Calculated properties

scrutinyite (lead dioxide), uniaxial strain ∥ [100]: -1% by DFT (PBEsol) => strain-induced change in total energy 0.353 meV atom⁻¹, uniaxial tensile stress (negative in compression) -0.807 GPa
In3AlP3Sb in R3m, no. 160, keeping the In3AlAs3Sb lattice by MACE-MPA-0 (machine-learned potential) (remark: without LO-TO splitting) => top zone-centre optical mode 310 1/cm
BaO3 in Aea2, no. 41 by PBE0+SOC => compression modulus 49 GPa
ordered MgBr0.5I1.5 in Pm, no. 6 by DFT-LDA (remark: doubtful) => effective mass of electrons 0.27 mₑ
FeCo3S4 in I-42m by rVV10 => average volume per atom 16.2 Å³/atom
Hf2VIn in P4/mmm by optB86b-vdW => ΔEf -0.08 eV atom⁻¹
V2RhC in R-3m, no. 166 by PET-OMat-S (machine-learned potential) (remark: without LO-TO splitting) => top zone-centre optical mode 714 1/cm
Ba3OS2 in P-3m1, no. 164 by DFT (PBEsol) (remark: without LO-TO splitting) => top zone-centre optical mode 294 1/cm
CdBe4S2Se3 in Imm2, no. 44 by HSE12s+SOC => computed lowest direct bandgap 3.083 eV
PdNiAuIn in Pmmm, no. 47, under biaxial strain of -1% in the (001) plane by rev-vdW-DF2 (remark: doubtful) => Fermi-surface average of vF 4.091 10⁵ m/s
Na2LaTlI6 in R3 by DFT (PBEsol) => second-order elastic constant C13 11.11 GPa, second-order elastic constant C33 17.93 GPa, second-order elastic constant C44 5.16 GPa, ν (Hill average) 0.370, longitudinal acoustic velocity (polycrystalline average) 2.001 km/s, speed of sound (shear waves, polycrystal) 0.908 km/s
sodium fluoride in I4/mmm, no. 139 by HSE06+BSE => electron–hole binding energy of the lowest direct excitonic state 2.302 eV, excitation energy of the lowest-lying bright excitonic state 5.073 eV, refractive index n at 589 nm with electron-hole interaction 1.336; vs observed: NaF (Fm-3m): exciton binding energy = 0.8 eV (tightly bound (Frenkel) exciton), refractive index = 1.3 (at 589 nm)
TaW2 in Cmcm, no. 63 by DFT (PBEsol) => density of states within about 0.2 eV of the Fermi energy 0.406 states/eV per atom
In2SSe2 in R-3m by optB86b-vdW => compression modulus 38 GPa
Ag2CoBr4 in I-42m, no. 121 by SevenNet-0 (machine-learned potential) => ΔEf -0.44 eV atom⁻¹
CsLi2BiBr6 in R-3, +0.5% biaxial strain in the (10-10) plane by r2SCAN meta-GGA => lowest zone-center optical phonon frequency (negative if imaginary) 29.88 1/cm, orientationally averaged electronic relative permittivity εr,∞ 3.014, zero-frequency electronic refractive index (directional average) 1.736